DFT results

crystal; symmetry; case; functional; remark; result; expt.
cubic ScMg2TaS6; Fm-3m, cubic; -; PET-OMat-S (machine-learned potential); -; min. optical phonon freq. at Γ (imag. as negative) -206.9 cm⁻¹; -
Sn3Se2Te; I4/mmm; -; PBE; -; min. optical phonon freq. at Γ (imag. as negative) -48.93 cm⁻¹; -
monoclinic In4Ga2P3As3; Cm, monoclinic; -; PET-MAD-S 1.6 (machine-learned potential); -; min. optical phonon freq. at Γ (imag. as negative) 47.34 cm⁻¹; -
tetragonal InNa2AgO2; I4mm, tetragonal; -; PBE; -; min. optical phonon freq. at Γ (imag. as negative) 36.97 cm⁻¹; -
Li2AgSb; Cmcm; +2.4% biaxial strain in the (001) plane; PBE; -; min. optical phonon freq. at Γ (imag. as negative) 18.13 cm⁻¹; -
hexagonal BaHCl; P63/mmc, hexagonal; at the lattice parameters of SrHCl; PBEsol; -; min. optical phonon freq. at Γ (imag. as negative) 85.23 cm⁻¹; -
rutile TiO2; P42/mnm, tetragonal; at a pressure of 4.5 GPa; PBE; -; "min. optical phonon freq. at Γ (imag. as negative) 60.80 cm⁻¹; average ε∞ 7.906; direction-averaged n(0) 2.812"; TiO2 (rutile, P42/mnm) at ambient pressure: electronic permittivity = 7.37 (weighted mean over directions), refractive index = 2.7 (in air)
trigonal ordered Si0.5Ge0.5; P3m1, trigonal; (0001) plane strained biaxially by +3%, remaining dimensions unchanged; MACE-MPA-0 (machine-learned potential); -; min. optical phonon freq. at Γ (imag. as negative) 63.05 cm⁻¹; -
trigonal ordered AlP0.5As0.5; P3m1, trigonal; ε_biax = -1.5% in the (11-20) plane; PBEsol; -; "min. optical phonon freq. at Γ (imag. as negative) 44.78 cm⁻¹; average ε∞ 8.934; direction-averaged n(0) 2.989"; -
cubic RbPbI3; Pm-3m; -; revPBE; -; min. optical phonon freq. at Γ (imag. as negative) -26.66 cm⁻¹; -
SnS; -; free-standing 2D crystal; LDA; -; min. optical phonon freq. at Γ (imag. as negative) 42.25 cm⁻¹; -
In2S3; R-3m; -; PET-MAD-S 1.6+D3(BJ) (machine-learned potential); -; min. optical phonon freq. at Γ (imag. as negative) -97.44 cm⁻¹; -
hexagonal AgCl; P63mc, hexagonal; -; PBEsol; -; min. optical phonon freq. at Γ (imag. as negative) 15.36 cm⁻¹; -
D022 TaAl3; I4/mmm; +2% uniaxial strain along [001]; EAM (force field); -; min. optical phonon freq. at Γ (imag. as negative) 104.3 cm⁻¹; -
trigonal Y3C2Br; P-3m1, trigonal; -; LDA; doubtful; min. optical phonon freq. at Γ (imag. as negative) -195.6 cm⁻¹; -
cubic perovskite RbMgF3; Pm-3m, cubic; -; r2SCAN+D4; -; "min. optical phonon freq. at Γ (imag. as negative) 156.2 cm⁻¹; average ε∞ 2.149; direction-averaged n(0) 1.466; birefringence Δn (ne − no) 0.000"; -
TiTaWSi6; P2; -; SevenNet-l3i5 (machine-learned potential); -; min. optical phonon freq. at Γ (imag. as negative) 94.56 cm⁻¹; -
NaCu3O2; R-3m; -; PBEsol; -; min. optical phonon freq. at Γ (imag. as negative) 61.50 cm⁻¹; -
trigonal ordered In0.5Al0.5P0.5As0.5; P3m1, trigonal; +4.5% uniaxial deformation along [11-20], cell otherwise fixed; PBE; -; min. optical phonon freq. at Γ (imag. as negative) 69.59 cm⁻¹; -
rhombohedral ordered PbSe0.5Te0.5; R-3m, rhombohedral; at a pressure of 2 GPa; PBEsol; -; min. optical phonon freq. at Γ (imag. as negative) 61.40 cm⁻¹; -
rhombohedral KAsF6; -; +3% uniaxial deformation along [11-20], cell otherwise fixed; PBE; -; "min. optical phonon freq. at Γ (imag. as negative) 19.95 cm⁻¹; average ε∞ 1.921; direction-averaged n(0) 1.386"; -
orthorhombic PbSe; Cmcm, orthorhombic; ε_[100] = -1.2%, uniaxial; rev-vdW-DF2; -; min. optical phonon freq. at Γ (imag. as negative) 31.04 cm⁻¹; -
tetragonal PbCaTi2O6; I-42m, tetragonal; -; PBE+U; -; min. optical phonon freq. at Γ (imag. as negative) -69.08 cm⁻¹; -
orthorhombic ordered Si0.5Ge0.25Sn0.25; Pmm2, orthorhombic; (001) plane strained biaxially by +3%, remaining dimensions unchanged; PET-MAD-S 1.6 (machine-learned potential); -; min. optical phonon freq. at Γ (imag. as negative) 97.10 cm⁻¹; -
CuI; P4/nmm; -1% uniaxial strain along [110]; r2SCAN+rVV10; -; min. optical phonon freq. at Γ (imag. as negative) -31.22 cm⁻¹; -
rhombohedral ScAgF4; R-3m, rhombohedral; -; PET-MAD-S 1.6+D3(BJ) (machine-learned potential); -; min. optical phonon freq. at Γ (imag. as negative) 93.75 cm⁻¹; -
tetragonal ordered Ga0.5Al0.5P; P-4m2, tetragonal; +1.5% uniaxial deformation along [100], cell otherwise fixed; PBE; -; min. optical phonon freq. at Γ (imag. as negative) 124.3 cm⁻¹; -
B2 RuAl; Pm-3m, cubic; ε_biax = -3% in the (001) plane; PBE; -; min. optical phonon freq. at Γ (imag. as negative) 323.7 cm⁻¹; -
zinc-blende ZnS; F-43m, cubic; ε_biax = +1% in the (111) plane; PET-OMAD-S+D3(BJ) (machine-learned potential); -; min. optical phonon freq. at Γ (imag. as negative) 285.4 cm⁻¹; -
CuPt-type In0.5Ga0.5As; -; ε_biax = -1% in the (0001) plane; PBEsol; -; min. optical phonon freq. at Γ (imag. as negative) 46.48 cm⁻¹; -
cinnabar HgTe; P3121; -; PET-MAD-S 1.6 (machine-learned potential); -; min. optical phonon freq. at Γ (imag. as negative) 21.80 cm⁻¹; -
TiAl2; Cmmm; -; EAM (force field); -; min. optical phonon freq. at Γ (imag. as negative) 201.8 cm⁻¹; -